Simulation summary

Calculations on cubic AlAuTi (space group F-43m, #216) with PET-OMAD-S (machine-learned potential) (remark: without LO-TO splitting) yield a highest optical phonon frequency at Γ of 283 cm^-1.

Calculations on BaCuSn3 (space group I4mm) (+1% biaxial strain in the (100) plane, other dimensions held) with PBEsol (remark: without LO-TO splitting) yield a highest optical phonon frequency at Γ of 169 cm^-1.